Simulation summary

Q: What does PBE+U give for Sr2CrMnO5 (Ima2)?
A: The maximum local spin moment is 4.080 μ_B.

Q: What does vdW-DF-cx give for K2NiF4 (I4/mmm) (+2.4% biaxial strain in the (001) plane)?
A: The maximum local spin moment is 1.688 μ_B.
As measured, unstrained K2NiF4 (K2NiF4 type, I4/mmm) has an ordered moment of 2 μB (for Ni).

Task: estimate the DFT (r2SCAN) result for Tl2VI6O18 (P-1).
Answer: maximum local spin moment 0.990 μ_B

Q: What does DFT (r2SCAN) give for MnLi (Pm-3m)?
A: The maximum local spin moment is 4.224 μ_B.

Task: estimate the DFT (LDA) result for HfNb2TiO8 (Cmm2).
Answer: maximum local spin moment 0.001 μ_B

Task: estimate the DFT (PBEsol) result for Na2MnGeS4 (I-42m) ((110) in-plane biaxial strain of -3.6%, no out-of-plane cell relaxation).
Answer: maximum local spin moment 4.001 μ_B, strain energy 17.59 meV per atom and mean in-plane stress σ∥ (positive = tensile) -4.033 GPa

Task: estimate the PBE+U result for BaAgFeF6 (P-31c).
Answer: maximum local spin moment 4.430 μ_B

Task: estimate the DFT (PBE) result for La2TiBiO6 (R3) (at 2 gigapascals) (remark: doubtful: the run may have ended in a false, metastable or unconverged electronic or spin state).
Answer: maximum local spin moment 0.000 μ_B